DFT results

Q: What does r2SCAN+rVV10 give for the band of the antisymmetric C-H stretch of CH3 bonded to Ge (2 modes per cell) at the reacting site before the step CH3* + H* → CH4(g) (at two bonded surface atoms (Ge-CH3 and Ge-H)) on H-terminated Si(110) (apart from the reaction site) (1.3 nm² surface cell)?
A: The intensity-weighted harmonic frequency ΣI_iω_i/ΣI_i is 3135 cm-1, the band position with Morse anharmonic correction is 3007 cm-1 and the harmonic wavenumber after deuteration (H → D) is 2322 cm-1.

Task: estimate the GGA-PBEsol result for the band of the antisymmetric N-H stretch of weakly hydrogen-bonded NH2 bonded to Si (one mode per cell) at the reacting site after the step N-H* + Hf(NMe2)4 → N-Hf(NMe2)3* + HNMe2 on (101̄0) surface of β-Si₃N₄ bearing 4.5 NH₂ and 4.5 NH per square nanometer (1.3 nm² surface cell) (remark: such values missed their lab check in r2SCAN+rVV10; the product may have lower forms).
Answer: vibrational frequency in the harmonic approximation 3408 cm-1

Task: estimate the rev-vdW-DF2 result for the band of the bend of CH bonded to two C and Co (mixed with the C-C stretch of CH bonded to two C and Co; the 3rd highest in wavenumber of 6 such; 2 modes per cell) at the reacting site after the step CoCp(CO)2 → Co(C5H5)(CO)* + CO* on bare Ir(111) (1.0 nm² cell) (remark: such values missed their lab check in r2SCAN+rVV10; the product may have lower forms).
Answer: intensity-weighted harmonic frequency ΣI_iω_i/ΣI_i 1038 cm-1

Task: estimate the rev-vdW-DF2 result for the band of the Si-O stretch of OH bonded to Si (mixed with the bend of OH bonded to Si; motion of the slab's own bonds; the higher in wavenumber of 2 such; 5 modes per cell) at the reacting site before the step B-O-H* + HfCl4 → B-O-HfCl3* + HCl (earlier: BCl3 binds at O-H and loses Cl as HCl, then H2O replaces the grafted group's Cl with OH, releasing HCl (twice)) on hydroxylated α-cristobalite SiO₂(101) (single silanols, 4.9 OH/nm²) (1.6 nm² surface cell) (remark: such values missed their lab check in r2SCAN+rVV10).
Answer: intensity-weighted harmonic frequency ΣI_iω_i/ΣI_i 931 cm-1

Q: What does HSE06 at r2SCAN's lattice give for a native nitrogen interstitial in w-AlN (charge -3, Cs symmetry, local vibrational mode: the only one found about its light atoms, mainly a stretch of Al-N)?
A: The vibrational frequency in the harmonic approximation is 970 cm-1.

Q: What does PBEsol at r2SCAN's lattice give for a substitutional antimony impurity at the silicon site next to an oxygen interstitial in zinc-blende SiGe (an ordered alloy, charge -1, Cs symmetry, local vibrational mode: the 2nd highest of 8)?
A: The harmonic vibrational frequency (64-site supercell, single k-point) is 529 cm-1.

Q: What does PBEsol at r2SCAN's lattice give for a substitutional scandium impurity at the silicon site next to a fluorine interstitial in 4H-SiC (4H polytype, charge 0, C1 symmetry, local vibrational mode: the only one, mainly a stretch of C-F)?
A: The vibrational frequency in the harmonic approximation is 1009 cm-1.

Task: estimate the r²SCAN result for a substitutional nitrogen impurity at the selenium site next to a substitutional oxygen impurity at the selenium site in 2H-WSe₂ [P6₃/mmc] (2H polytype, at the measured lattice, charge -1, C3v symmetry, local vibrational mode: the 2nd highest of 5, 2-fold degenerate).
Answer: vibrational frequency in the harmonic approximation 555 cm-1, harmonic vibrational frequency ω calculated with the smaller number of displacements used for comparing DFT functionals 557 cm-1 and harmonic vibrational frequency with the defect's ¹⁴N replaced by ¹⁵N 537 cm-1

Q: What does rev-vdW-DF2 give for the band of the antisymmetric deformation of CH3 bonded to N (the higher in wavenumber of 2 such; 2 modes per cell) at the reacting site after the step SiMe3(NMe2) → SiMe3* + NMe2* on bare GaN(101̄0) (1.0 nm² surface cell) (remark: the product may have lower forms)?
A: The intensity-weighted harmonic frequency ΣI_iω_i/ΣI_i is 1450 cm-1.

Task: estimate the rev-vdW-DF2 result for the band of the Hf-Cl stretch of Cl bonded to Hf (the higher in wavenumber of 2 such; one mode per cell) at the reacting site after the step N-H* + HfCl4 → N-HfCl3* + HCl on aminated monoclinic HfO₂(001) with 3.8 bridging NH₂ and 3.8 bridging OH per square nanometre (1.1 nm² surface cell) (remark: such values missed their lab check in r2SCAN+rVV10; the product may have lower forms).
Answer: vibrational frequency in the harmonic approximation 354 cm-1

Task: estimate the GGA-PBEsol result for the band of the symmetric Si-H stretch of SiH2 bonded to two O (one mode per cell) at the reacting site after the step O-SiH3* + H2O → O-SiH2(OH)* + H2 (earlier: SiH3(NiPr2) binds at O-H and loses NiPr2 as HNiPr2) on amorphous InGaZnO₄ with a surface OH density of 6.9 nm⁻² (1.2 nm² surface cell) (remark: such values missed their lab check in r2SCAN+rVV10; one small patch, and a learned potential made the glass; the product may have lower forms).
Answer: vibrational frequency in the harmonic approximation 2077 cm-1

Q: What does rev-vdW-DF2 give for the band of the up-and-down vibration of H bonded to three Mo (mixed with the in-plane vibration of H bonded to three Mo; one mode per cell) at the reacting site after the step NMe2* → MeN=CH2* + H* (earlier: NMe2 is adsorbed alone) on clean Mo(110) surface (1.1 nm² surface cell) (remark: such values missed their lab check in r2SCAN+rVV10; the product may have lower forms)?
A: The vibrational frequency in the harmonic approximation is 1224 cm-1.

Task: estimate the HSE06 at r2SCAN's lattice result for a substitutional copper impurity at the zinc site next to a substitutional silicon impurity at the zinc site in wurtzite ZnO [P6₃mc] (charge +1, C1 symmetry, local vibrational mode: the 2nd highest of 6) (remark: its lab check passed, but had no case like this).
Answer: vibrational frequency in the harmonic approximation 835 cm-1

Q: What does r2SCAN+rVV10 give for the band of the C-H stretch of CH bonded to two C and Ru (the higher in wavenumber of 2 such; one mode per cell) at the reacting site after the step Ru(chd)(CO)3 → Ru(chd)(CO)2* + CO (chd = 1,3-cyclohexadiene) on hydroxylated α-Al2O3(0001), with 15.3 bridging OH per nm² (1.4 nm² cell) (remark: such values missed their lab check in r2SCAN+rVV10; the product may have lower forms)?
A: The vibrational frequency in the harmonic approximation is 3160 cm-1, the band position with Morse anharmonic correction is 3030 cm-1 and the harmonic wavenumber after deuteration (H → D) is 2340 cm-1.

Task: estimate the GGA-PBEsol result for the band of the antisymmetric C-H stretch of CH3 bonded to three Ru (2 modes per cell) at the reacting site before the step Me* → CH2* + H* (earlier: Me is adsorbed alone) on clean Ru(0001) surface (1.0 nm² surface cell) (remark: such values missed their lab check in r2SCAN+rVV10).
Answer: intensity-weighted harmonic frequency ΣI_iω_i/ΣI_i 2715 cm-1

Q: What does GGA-PBEsol give for the band of the Hf-O stretch of O bonded to Hf and three In (mixed with the symmetric In-O stretch of O bonded to Hf and three In; one mode per cell) at the reacting site after the step O-H* + HfCl4 → O-HfCl3* + HCl on In₂O₃(111) (bixbyite, hydroxylated, 3.4 bridging OH/nm²) (1.8 nm² surface cell) (remark: such values missed their lab check in r2SCAN+rVV10; the product may have lower forms)?
A: The vibrational frequency in the harmonic approximation is 673 cm-1.